{"formula": "C2GeSi4Sn5", "sg": "No. 8", "case": "+2% (001) biaxial strain", "xc": "HSE", "energy relative to the unstrained cell [meV/atom]": 10.13, "mean in-plane stress, positive in tension [GPa]": 3.604}
{"formula": "zinc-blende aluminum phosphide", "case": "under +1.5% shear between [110] and [001]", "xc": "r2SCAN+D3(BJ)-ATM", "energy relative to the unstrained cell [meV/atom]": 0.963, "shear stress [GPa]": 1.009}
{"formula": "La2O5Pd2", "sg": "No. 84", "case": "under +4.5% shear between [001] and [110]", "xc": "r²SCAN", "energy relative to the unstrained cell [meV/atom]": 4.331, "shear stress [GPa]": 2.179}
{"formula": "Ba2In3Mg", "sg": "No. 8", "case": "+1.5% (001) biaxial strain", "xc": "SevenNet-l3i5 (machine-learned potential)", "energy relative to the unstrained cell [meV/atom]": 2.252, "mean in-plane stress, positive in tension [GPa]": 0.711}
{"formula": "Al3InSe4", "sg": "Pm-3m", "case": "+1.6% uniaxial strain along [110]", "xc": "HSE", "energy relative to the unstrained cell [meV/atom]": 0.789, "uniaxial stress, positive in tension [GPa]": 0.882}
{"formula": "AgCuFr2S4Ti", "sg": "No. 21", "case": "uniaxially strained by +2% along [010], zero transverse strain", "xc": "SCAN+rVV10", "energy relative to the unstrained cell [meV/atom]": 1.448, "uniaxial stress, positive in tension [GPa]": 1.005}
{"formula": "Al6AsP3Sb2", "sg": "No. 156", "case": "uniaxial strain ∥ [0001]: +1%", "xc": "PET-MAD-S 1.6 (machine-learned potential)", "energy relative to the unstrained cell [meV/atom]": 0.946, "uniaxial stress, positive in tension [GPa]": 1.293}
{"formula": "wolframite-type scandium tantalate", "case": "uniaxial strain ∥ [100]: +2%", "xc": "GGA-PBEsol", "energy relative to the unstrained cell [meV/atom]": 2.296, "uniaxial stress, positive in tension [GPa]": 3.268}
{"formula": "NbRuCo2", "sg": "P4/mmm", "case": "+4.5% shear strain between [001] and [110]", "xc": "PET-MAD-S 1.6 (machine-learned potential)", "energy relative to the unstrained cell [meV/atom]": 13.30, "shear stress [GPa]": 7.391}
{"formula": "Pb3S4Sr", "sg": "No. 166", "case": "uniaxially strained by +1% along [1-100], zero transverse strain", "xc": "Hartree-Fock+SOC", "energy relative to the unstrained cell [meV/atom]": 0.787, "uniaxial stress, positive in tension [GPa]": 0.853}
{"formula": "chromium disilicide", "sg": "No. 70", "case": "+3% (001) biaxial strain", "xc": "r²SCAN", "energy relative to the unstrained cell [meV/atom]": 20.60, "mean in-plane stress, positive in tension [GPa]": 8.911}
{"formula": "Ir7Ti", "sg": "No. 225", "case": "-2% (001) biaxial strain", "xc": "PET-OMat-S (machine-learned potential)", "energy relative to the unstrained cell [meV/atom]": 20.88, "mean in-plane stress, positive in tension [GPa]": -11.90}
{"formula": "silicon monosulfide", "sg": "No. 36", "case": "+1% (010) biaxial strain", "xc": "r2SCAN+D3(BJ)", "energy relative to the unstrained cell [meV/atom]": 1.800, "mean in-plane stress, positive in tension [GPa]": 1.308}
{"formula": "zircon-type hafnium silicate", "case": "(110) plane strained biaxially by +2%, remaining dimensions unchanged", "xc": "DFT-LDA", "energy relative to the unstrained cell [meV/atom]": 13.56, "mean in-plane stress, positive in tension [GPa]": 10.73}
{"formula": "GaAl3BP5", "sg": "R3m", "case": "-1% biaxial strain in the (0001) plane", "xc": "PET-OMat-S+D3(BJ) (machine-learned potential)", "energy relative to the unstrained cell [meV/atom]": 2.317, "mean in-plane stress, positive in tension [GPa]": -2.022}
{"formula": "Mg2ZnCdTe4", "sg": "Pm", "case": "+1.2% biaxial strain in the (001) plane", "xc": "OFR2", "energy relative to the unstrained cell [meV/atom]": 1.303, "mean in-plane stress, positive in tension [GPa]": 0.758}
{"formula": "MgNa2Se4Zr", "sg": "No. 10", "case": "-0.5% (010) biaxial strain", "xc": "GGA-PBEsol", "energy relative to the unstrained cell [meV/atom]": 0.317, "mean in-plane stress, positive in tension [GPa]": -0.453}
{"formula": "HfSe10Zr4", "sg": "No. 164", "case": "uniaxial strain ∥ [11-20]: +1%", "xc": "rVV10", "energy relative to the unstrained cell [meV/atom]": 0.793, "uniaxial stress, positive in tension [GPa]": 0.971}
{"formula": "strontium metatantalate", "sg": "No. 12", "case": "under +3.6% shear between [100] and [010]", "xc": "r²SCAN", "energy relative to the unstrained cell [meV/atom]": 2.893, "shear stress [GPa]": 1.753}
{"formula": "cubic zinc peroxide", "case": "+2% (001) biaxial strain", "xc": "AM05", "energy relative to the unstrained cell [meV/atom]": 5.897, "mean in-plane stress, positive in tension [GPa]": 4.650}
{"formula": "GeBiTe2Se", "sg": "C2", "case": "-1% biaxial strain in the (001) plane", "xc": "r2SCAN+D3(BJ)", "energy relative to the unstrained cell [meV/atom]": 1.539, "mean in-plane stress, positive in tension [GPa]": -0.768}
{"formula": "Ba2LaO6Ta", "sg": "No. 148", "case": "+2.4% (10-10) biaxial strain", "xc": "GGA-PBEsol", "energy relative to the unstrained cell [meV/atom]": 5.278, "mean in-plane stress, positive in tension [GPa]": 3.292}
{"formula": "rock-salt zinc oxide", "case": "uniaxially strained by +1.5% along [001], zero transverse strain", "xc": "SCAN+rVV10", "energy relative to the unstrained cell [meV/atom]": 1.746, "uniaxial stress, positive in tension [GPa]": 3.648}
{"formula": "Cu2GaInTe4", "sg": "No. 82", "case": "(110) plane strained biaxially by +2.25%, remaining dimensions unchanged", "xc": "GGA-PBEsol", "energy relative to the unstrained cell [meV/atom]": 10.49, "mean in-plane stress, positive in tension [GPa]": 2.505}
{"formula": "AuCd-type NbPt", "case": "under +3.6% shear between [010] and [001]", "xc": "PET-OMat-S (machine-learned potential)", "energy relative to the unstrained cell [meV/atom]": 5.037, "shear stress [GPa]": 2.381}
{"formula": "Bi4MgO8", "sg": "No. 2", "case": "+2% (001) biaxial strain", "xc": "r2SCAN+D3(BJ)-ATM", "energy relative to the unstrained cell [meV/atom]": 6.268, "mean in-plane stress, positive in tension [GPa]": 3.229}
{"formula": "akimotoite (magnesium metasilicate)", "sg": "No. 148", "case": "under +4.5% shear between [11-20] and [0001]", "xc": "MACE-MPA-0 (machine-learned potential)", "energy relative to the unstrained cell [meV/atom]": 5.382, "shear stress [GPa]": 4.219}
{"formula": "ilmenite-type calcium stannate", "case": "uniaxial strain ∥ [11-20]: -2%", "xc": "r2SCAN+D3(BJ)-ATM", "energy relative to the unstrained cell [meV/atom]": 2.809, "uniaxial stress, positive in tension [GPa]": -3.301}
{"formula": "Ba4O3", "sg": "P-43m", "case": "+3.6% biaxial strain in the (111) plane, other dimensions held", "xc": "DFT-LDA", "energy relative to the unstrained cell [meV/atom]": 17.92, "mean in-plane stress, positive in tension [GPa]": 2.690}
{"formula": "MoO6W", "sg": "No. 160", "case": "uniaxially strained by +2% along [0001], zero transverse strain", "xc": "mBEEF", "energy relative to the unstrained cell [meV/atom]": 2.474, "uniaxial stress, positive in tension [GPa]": 3.309}
{"formula": "Ca2SSe", "sg": "P4/mmm", "case": "+1.5% biaxial strain in the (001) plane, other dimensions held", "xc": "PET-OMat-S+D3(BJ) (machine-learned potential)", "energy relative to the unstrained cell [meV/atom]": 4.662, "mean in-plane stress, positive in tension [GPa]": 2.022}
{"formula": "SrBiAsO6", "sg": "P312", "case": "+2.4% biaxial strain in the (0001) plane", "xc": "GGA-PBEsol", "energy relative to the unstrained cell [meV/atom]": 13.26, "mean in-plane stress, positive in tension [GPa]": 6.108}